We ran r²SCAN+U on monoclinic NaCrCl₃ (Cc) and found that its calculated minimum direct band gap is 0.93 eV.